Calculated properties

WC gives B2 AgLi (remark: doubtful: it includes the strain energy of another functional's geometry) an alloy formation energy referenced to the Im-3m phases of lithium and silver of -216.2 meV atom⁻¹.